r2SCAN gives monoclinic AuBiO2 [P21/m] a K_0 of 62 GPa.

r2SCAN gives D022 Ga3Nb a K_0 of 137 GPa.

r2SCAN+rVV10 predicts that hexagonal In3Pd2Dy3 [P-62m] has a K_0 of 86 GPa.

r2SCAN predicts that hexagonal VPuSi3 [P63/mmc] has a K_0 of 121 GPa.